1. Si(100)-(2×1) surface with every surface dimer terminated by one H per atom, etch step H2O2(g) → H2O (near the surface, with no covalent bond to it) + O (on its neighbour Si and a further Si), with the surface's Si-Si parted (the first reaction of H2O2 near the Ge-Si back bond of (*Si)2(*SiH)GeH; Ge in place of the reacting Si atom), 1.18 nm² cell: r²SCAN+rVV10 (remark: not checked against measurements) energy of adsorption before the reaction step (negative if bound) -0.29 eV, reaction energy from the separated reactants to the product -4.96 eV